DFT (LDA) gives barium-doped HfO<sub>2</sub> in the polar Pca2_1 phase, Ba on 6.25% of cation sites with compensating V_O on 3.12% of O sites ((001) film, ε<sub>xx</sub> = ε<sub>yy</sub> = 0%, single SQS cell (Hf<sub>30</sub>Ba<sub>2</sub>O<sub>62</sub>)) (remark: not checked against measurements) an average low-frequency dielectric constant at constant strain of 21.7, an ε<sub>zz</sub>^S (static, z along the film normal) of 22.9, an average high-frequency dielectric constant ε<sub>∞</sub> of 5.11, a static dielectric tensor component ε<sub>11</sub> at fixed strain, with 1 along the long axis a of 20.0, a static dielectric constant along b at fixed strain of 22.2 and a static dielectric tensor component ε<sub>33</sub> at fixed strain, with 3 along the polar axis c of 22.9.
B3LYP-D4/C-PCM predicts that the first transition state in the aqueous cleavage of the Zn-O bond of Zn(OH)(H2O)2-OZn(OH)(H2O)2 (a cluster model of an oxide of In, Ga, Zn or Sn, such as IGZO or ITO) by two HF (3 further explicit waters, etchant at 1 mol/L, its parts already together, a path on which the metal first binds the new group; at this point: Zn-F forms) has a Zn–O distance to the leaving group of 1.962 Å, a magnitude of the unstable-mode frequency of 119 cm^-1, a Zn···F distance for the bond being formed of 2.538 Å and an angle of the bond being formed to the leaving-group bond of 104 degrees.
r2SCAN+rVV10 gives one Kr atom in vitreous ZrO<sub>2</sub> (at the minimum-energy site of one simulation cell, centre 2.1 Å from the closest atom of the guest-free glass, closest contact Kr···O = 2.70 Å) (remark: not checked against measurements; a learned potential made the glass; bonds of the glass change) a gas insertion energy E<sub>ins</sub> (w.r.t. the free gas, negative for binding) of 1.61 eV and a change in zero-point energy on dissolution of 0.02 eV.
HSE06 on r2SCAN geometries predicts that an O atom (neighbours In at 2.11 Å (which has 6 O), In at 2.23 Å (5 O), In at 2.26 Å (6 O), In at 2.48 Å (6 O); 2.39 Å from the defect) at interstitial H (charge 0; as H on metal; nearest metals In at 2.2 Å, In at 2.6 Å, Ga at 2.6 Å, In at 2.7 Å and In at 3.0 Å) in a-In–Ga–Zn–O with cation ratio In:Ga:Zn = 4:1:1 (remark: a learned potential made the glass; the structure isn't a minimum in HSE06; this form is never the stable one in HSE06) has a s-orbital spin population in the atom's PAW sphere of 0.004 electrons and a p-projected spin density integrated over the atomic PAW sphere of 0.128 electrons.
r2SCAN+rVV10 gives a bilayer of α-In2Se3-type In2S3 (fourfold side down) on α-In2Se3-type In2S3 (fourfold side up) midway between AcBbA BcCaB and AcBbA CaAbC stacking (planes listed from the bottom, A/B/C for anions, doped via symmetric top and back gates, Fermi-Dirac smearing of 300 K, atomic coordinates frozen) (remark: not checked against measurements) an electronic free energy relative to AcBbA BcCaB stacking with 3×10¹³ holes per cm² of 19.83 meV per unit cell, an electronic free energy relative to AcBbA BcCaB stacking with 1×10¹³ holes per cm² of 20.16 meV per unit cell, an electronic free energy relative to AcBbA BcCaB stacking with 0.3×10¹³ holes per cm² of 20.19 meV per unit cell, an electronic free energy relative to AcBbA BcCaB stacking with no carriers of 20.19 meV per unit cell, an electronic free energy relative to AcBbA BcCaB stacking with 0.3×10¹³ electrons per cm² of 20.21 meV per unit cell and an electronic free energy relative to AcBbA BcCaB stacking with 1×10¹³ electrons per cm² of 20.21 meV per unit cell.
r2SCAN+rVV10 predicts that the SnS monolayer (SnS structure type) (initially polar structure relaxed at -2% zigzag strain and fixed armchair cell length) (remark: not checked against measurements) has a 2D stress in the armchair direction (tensile positive) of -0.34 N/m and a zigzag component of the 2D stress (tension taken as positive) of -0.86 N/m.
LAK on r2SCAN geometries predicts that an O atom (neighbours Ga at 1.81 Å (which has 4 O), Zn at 1.94 Å (4 O), In at 2.27 Å (5 O); 2.98 Å from the defect) at an O vacancy (charge +1; the missing O was bonded to 4 In; nearest metals In at 2.0 Å, In at 2.0 Å, In at 2.3 Å, In at 3.6 Å and In at 3.7 Å) in a-In–Ga–Zn–O with cation ratio In:Ga:Zn = 5:1:3 (remark: not checked against measurements; a learned potential made the glass; it may ionize in a larger cell; this form is never the stable one in HSE06) has a ¹⁷O isotropic hfcc of -51.3 MHz, a ¹⁷O hyperfine tensor eigenvalue closest to zero of -42.9 MHz, a ¹⁷O hyperfine principal value (intermediate in magnitude) of -43.3 MHz and a principal value of A(¹⁷O) with the largest magnitude of -67.6 MHz.
transition-state theory on rev-vdW-DF2//r2SCAN+rVV10 predicts that the reaction O-AlMe(OiPr)* → O-AlHMe* + Me2C=O (β-hydride elimination; following O-H* + AlMe2(OiPr) → O-AlMe(OiPr)* + CH4; the grafted Al is bonded to one O and one OH of the surface) on hydroxylated alpha-Al<sub>2</sub>O<sub>3</sub> (0001) surface with 15.3 bridging OH groups per square nanometre (cell cross-section 1.37 nm² parallel to the surface) (remark: not checked against measurements; a lower path may exist; the products lie above the transition state) has a base-10 logarithm of the barrier-crossing rate constant in s⁻¹ at 100 °C of -14.7, a base-10 logarithm of the barrier-crossing rate constant in s⁻¹ at 200 °C of -8.7, a base-10 logarithm of the barrier-crossing rate constant in s⁻¹ at 300 °C of -4.8 and a base-10 logarithm of the barrier-crossing rate constant in s⁻¹ at 400 °C of -2.0.
HSE06 on r2SCAN geometries predicts that an In atom (bonded to 5 O; 3.67 Å from the defect) at an O vacancy (charge 0; the missing O was bonded to 1 In and 3 Zn; nearest metals In at 1.7 Å, Zn at 1.8 Å, Zn at 1.9 Å, Zn at 2.3 Å and Zn at 3.4 Å) in amorphous indium zinc oxide with an atomic In:Zn ratio of 1:3 (remark: such values missed their lab check, which had only other elements; a learned potential made the glass) has a ¹¹⁵In NMR quadrupolar coupling parameter C_Q of 320 MHz.
PW6B95-D3(BJ)//ωB97X-D3(BJ) predicts that the gas-phase silylation Rh(hfac)(CO)2 + SiH4 → Rh(SiH3)(CO)2 + Hhfac (Hhfac: hexafluoroacetylacetone (enol), hfac: hexafluoroacetylacetonate) (remark: not checked against measurements; DFT didn't confirm the whole path; the saddle lies below the separated products; a lower saddle may exist; part of the path wasn't followed, so the barrier may be higher) has a 298 K enthalpy of the transition structure on the singlet PES relative to infinitely separated reactants of 105.8 kJ mol⁻¹.
PBE0-D3(BJ)/SMD//B3LYP-D4 with no outer waters gives the aqueous conversion of [Mn(C2H8N2)(H2O)4]²⁺ (octahedral, sextet, ligand bound by 2 amine N) to [Mn(C2H8N2)(H2O)3]²⁺ (trigonal bipyramidal, sextet, ligand bound by 2 amine N) (balanced by liquid water; ligand, in any protonation state: ethylenediamine) (remark: not checked against measurements) a ΔG° at 25 °C of 11.5 kJ mol⁻¹.
r2SCAN+rVV10 predicts that a shorted capacitor of tetragonal (P4mm) BaTiO3 (001) between Ir(001) electrodes (17 cation planes thick, ending in BaO, fcc Ir strained to fit the film, abrupt single-domain model) (remark: not checked against measurements) has an out-of-plane strain ε<sub>zz</sub> in the middle of the film (vs. bulk at the same in-plane lattice constants) of 0.9 % and an average out-of-plane polar displacement of cations relative to anions in the bulk of 0.14 Å.
HSE06 on r2SCAN geometries predicts that an O atom (neighbours Ga at 1.88 Å (which has 4 O), Ga at 1.92 Å (4 O), Ga at 1.96 Å (4 O); 1.71 Å from the defect) at an O vacancy (charge +1; the missing O was bonded to 3 Ga; nearest metals Ga at 1.8 Å, Ga at 1.8 Å, Ga at 2.1 Å, Ga at 3.6 Å and Ga at 3.7 Å) in amorphous In-Ga oxide (In:Ga = 1:5) (remark: not checked against measurements; a learned potential made the glass; this form is never the stable one in HSE06) has a ¹⁷O isotropic hfcc of -96.0 MHz, a ¹⁷O hyperfine tensor eigenvalue closest to zero of -87.0 MHz, a ¹⁷O hyperfine principal value (intermediate in magnitude) of -88.0 MHz and a principal value of A(¹⁷O) with the largest magnitude of -113 MHz.
HSE06 on r2SCAN geometries predicts that a Ga atom (bonded to 5 O; 2.94 Å from the defect) at interstitial H (charge -1; as a hydroxyl; nearest metals Ga at 2.4 Å, Zn at 2.4 Å, Zn at 2.6 Å, Zn at 2.7 Å and Zn at 2.9 Å) in a-In–Ga–Zn–O with cation ratio In:Ga:Zn = 2:1:2 (remark: such values missed their lab check; a learned potential made the glass; metals trap two of the electrons, and in HSE06 such forms are almost never as stable as charge +1; includes a lasting rearrangement of the glass) has a C_Q(⁷¹Ga) of -13.3 MHz.
transition-state theory on r2SCAN+rVV10 predicts that an isolated Pt adatom on 2 ML of pseudomorphic Pt on Ir(111) (remark: not checked against measurements; the added element's arrangement is assumed) has a k<sub>hop</sub> per path along the easiest direction (T = 25 °C) of 4.6e+07 s⁻¹, a k<sub>hop</sub> per path along the easiest direction (T = 100 °C) of 3.9e+08 s⁻¹, a k<sub>hop</sub> per path along the easiest direction (T = 250 °C) of 4.4e+09 s⁻¹ and a k<sub>hop</sub> per path along the easiest direction (T = 400 °C) of 1.7e+10 s⁻¹.
r2SCAN+rVV10 predicts that Be/O co-substituted wurtzite GaN (4.17% of cation sites Be, 4.17% of anion sites O) (fully relaxed Ga<sub>46</sub>Be<sub>2</sub>N<sub>46</sub>O<sub>2</sub> supercell, one special quasi-random structure) (remark: not checked against measurements) has an ε<sub>⊥</sub>(0) relative to c at fixed strain of 9.92 and a c-axis static dielectric constant, strain-clamped of 10.60.
harmonic transition-state theory on r2SCAN+rVV10//rev-vdW-DF2 predicts that the dissociation of adsorbed Al(N(CH<sub>3</sub>)<sub>2</sub>)Cl<sub>2</sub> into adsorbed Al(N(CH<sub>3</sub>)<sub>2</sub>)Cl and Cl on Al/Ni-terminated NiAl(110) (remark: the same calculation in rev-vdW-DF2 missed its lab check on barriers) has a log10(k<sub>1</sub>/s⁻¹), forward step, T = 200 °C of 8.9, a log10(k<sub>1</sub>/s⁻¹), forward step, T = 300 °C of 9.7, a log10(k<sub>1</sub>/s⁻¹), forward step, T = 400 °C of 10.2, a log10 of the reverse reaction rate per site in s⁻¹ at unit coverages and 300 °C of 10.8 and a base-10 logarithm of the reactive sticking coefficient at 300 °C of 0.0.
rev-vdW-DF2 predicts that isolated potassium adatom on an unsupported 2H-MoTe<sub>2</sub> monolayer has a thermodynamically stable charge state with the Fermi level at mid-gap of 1 e.
HSE06-D3(BJ)//r2SCAN+rVV10 gives the reaction O-H* + Ti(OiPr)4 → O-Ti(OiPr)3* + iPrOH (first ligand exchange) on amorphous Ta2O5 with 4.7 OH per nm² (1.27 nm² cell) (remark: not checked against measurements; one patch of a glass that a learned potential made) an E<sub>ads</sub> before reaction (negative = bound) of -2.36 eV, an E(separated products) − E(separated reactants) of -1.21 eV, a ΔE<sub>rxn</sub> from the separated reactants to the separated products, at the most favourable site found of -1.70 eV, an energy of reaction from isolated reactants to adsorbed products, before any product desorbs of -2.12 eV and a desorption energy E<sub>des</sub> (gaseous product) of 0.91 eV.
DFT-r2SCAN gives a Zn atom (bonded to 4 O; 3.84 Å from the defect) at an O vacancy (charge 0; the missing O was bonded to 2 In and 2 Zn; nearest metals In at 1.3 Å, In at 1.8 Å, Zn at 2.3 Å, Zn at 2.7 Å and Ga at 3.5 Å) in a-In–Ga–Zn–O with cation ratio In:Ga:Zn = 2:1:1 (remark: not checked against measurements; a learned potential made the glass; includes a lasting rearrangement of the glass; with the core hole its sign may differ) an initial-state zinc 1s core-electron binding energy minus its mean value in the film without defects of 0.16 eV and a defect-induced initial-state shift in the Zn 1s binding energy of the same atom of 0.15 eV.
r2SCAN+rVV10//rev-vdW-DF2 predicts that CHCC(ads) → CH(ads) + C2(ads) on IrSi(011) with Si termination, axes b < a < c (remark: not checked against measurements) has a reaction energy at infinite separation of the adsorbed species of 0.99 eV.
r2SCAN+rVV10 gives the band of the O-H stretch of hydrogen-bonded OH bonded to Si (one mode per cell) at the reacting site after the step O-H* + SiPh(OMe)3 → O-SiPh(OMe)2* + MeOH on amorphous SiO2 with 4.1 OH per nm² (1.5 nm² cell) (remark: such values missed their lab check in r2SCAN+rVV10; one small patch, and a learned potential made the glass; the product may have lower forms; rough for a hydrogen-bonded group) an anharmonic vibrational frequency in the Morse approximation of 3232 cm^-1.
RPBE//rev-vdW-DF2 predicts that CH<sub>3</sub>OH* → CH<sub>3</sub>O* + H* on ethylbenzene-precovered Ru(0001) (1.3 molecules/nm²) (1.59 nm² cell, PhEt: ethylbenzene) has a barrier height from the adsorbed reactant to the transition state of 0.73 eV and a reverse E<sub>a</sub> relative to isolated adsorbed products of 1.13 eV.
LAK on r2SCAN geometries gives a Ga atom (bonded to 4 O; 3.97 Å from the defect) at an O vacancy (charge 0; the missing O was bonded to 1 In, 1 Ga and 1 Zn; nearest metals Zn at 2.2 Å, In at 2.2 Å, Ga at 2.6 Å, Zn at 3.2 Å and Zn at 3.3 Å) in InGaZnO<sub>4</sub> in a low-density amorphous state at 5.53 g/cm³ (remark: such values missed their lab check; a learned potential made the glass; it may ionize in a larger cell) a C_Q(⁷¹Ga) of 17.8 MHz.